Calculated properties

Compound & Space group & Case & Functional & Result \\
\hline
ordered W$_{0.25}$Mo$_{0.75}$Se$_{0.75}$Te$_{1.25}$ & P3m1, no. 156 & neutral Se-site vacancy (V$_{Se}$) (site 3 of 3), 36-atom cell, chemical potentials of the pure elements & rev-vdW-DF2 & E$_{f}$ 3.17 eV \\
ZrTiSi2 & Pmn21 & (100) surface, 7.5 Å film & GGA-PBEsol & electronic density of states near the Fermi level (within about 0.2 eV) 0.602 states/eV per atom \\
TaNbO$_{5}$ & Pm, no. 6 & Cl-on-O substitution (Cl$_{O}$) (site 2 of 5), 5% Cl substitution & GGA-PBEsol & theoretical largest E$_{g}$ near the Fermi energy 1.948 eV; theoretical electronic gap between occupied and empty levels 0.000 eV \\
BiSbTe$_{3}$ & C2/m, no. 12 & 2D form, 1L nanosheet & PBE+D3(BJ) & ionization energy 5.11 eV \\
ferroelectric LiNbO3 & R3c & neutral Li vacancy, 40-atom cell & r²SCAN & average displacement of first-nearest-neighbor atoms away from the defect site 0.111 Å; largest host-atom relaxation distance 0.142 Å \\
MnBiSbTe4 & R3m & - & PBE+D3(BJ) & a 4.242 Å; c lattice constant 40.10 Å; mass density 7.141 g cm⁻³; ⟨d$_{NN}$⟩ 2.951 Å; average layer spacing d$_{avg}$ 13.37 Å \\
MgCd4Se3Te2 & R3m & (11-20) surface, 8.8 Å film & GGA-PBE & CBM depth below vacuum 4.00 eV \\
iron & I4/mmm, no. 139 & neutral vacancy (V$_{Fe}$), biaxially strained by -1% in the (001) plane, cell of 32 atoms & GGA-PBE & electronic density of states near the Fermi level (within about 0.4 eV) 1.253 states/eV per atom; spin polarisation near the Fermi level -0.37 %; M$_{tot}$ per cell 2.335 Bohr magnetons; highest spin moment of any atom 2.035 Bohr magnetons \\
Ga4SeS3 & Cm & sheet, 2 layers & PBE0@PBE & theoretical E$_{g}$ 3.47 eV \\
ordered Cd$_{0.5}$Zn$_{0.5}$Sn$_{0.75}$Ge$_{0.25}$O$_{3}$ & R3, no. 146 & - & GGA-PBEsol & formation energy -1.56 eV atom⁻¹ \\
WSSe & R3m & - & DFT-LDA & mean atomic volume 18.1 Å3/atom \\
ordered In$_{0.5}$Al$_{0.5}$P$_{0.5}$As$_{0.5}$(11-20) & P3m1, no. 156 & 8.2 Å thin film & GGA-PBE & ⟨d$_{NN}$⟩ 2.445 Å; height difference between the highest and lowest nuclei in the film 7.092 Å; shortest interatomic contact 2.338 Å \\